DFT results

TiTa5 intermetallic (space group C2/m, monoclinic); HSE06; computed band gap E_g 0.00 eV
ordered InTe0.25Se0.5S0.25 (space group Cm, monoclinic), -1.5% biaxial strain in the (100) plane; LDA; computed band gap E_g 0.45 eV
ordered Ba0.5Sr0.5Si2 (space group C2221, orthorhombic); TASK; computed band gap E_g 0.22 eV
ordered CsSbS0.5Se1.5 (space group P1, triclinic); r2SCAN; computed band gap E_g 1.89 eV
Pd3CuGa2 intermetallic (space group P4/mmm, tetragonal); HSE12s; computed band gap E_g 0.00 eV
rock-salt MgSe (space group Fm-3m, cubic); HSE06; computed band gap E_g 2.65 eV [measured: MgSe (zincblende, F-43m): band gap = 4.0 eV]
niobium rhenium molybdenum selenide NbReMo2Se8 (space group Pmm2, orthorhombic); rVV10; computed band gap E_g 0.00 eV
Rb3Li2I5 (space group Immm); HSEsol; computed band gap E_g 4.35 eV